Formula  Case  Theory  Remark  Initial-state O 1s binding-energy shift (relative to its element's mean in the defect-free film) [eV]  Initial-state O 1s binding-energy shift (relative to the same atom without the defect) [eV]
am-InGaZnO<sub>4</sub>  O atom (bonded to 3 In and 1 Zn; 3.17 Å from the defect) at interstitial H (charge -1; as a hydroxyl; nearest metals Zn at 2.2 Å, Ga at 2.2 Å, Ga at 2.6 Å, Zn at 2.8 Å and In at 3.1 Å)  r²SCAN  not checked against measurements; a learned potential made the glass; metals trap two of the electrons, and in HSE06 such forms are almost never as stable as charge +1; includes a lasting rearrangement of the glass; without the cell's charged background, about 0.2 eV higher per unit of positive charge; with the core hole its sign may differ  0.48  0.21